Simulation summary

compound & symmetry & functional & remark & DOS within ~0.4 eV of E$_{F}$ [states/eV per atom] & spin polarization near E$_{F}$ [%] & maximum local spin moment [μ_B] \\
\hline
HfFe$_{6}$Si$_{6}$ & P6/mmm, #191 & PW91 & not the ground state & 0.817 & -37.65 & 1.317 \\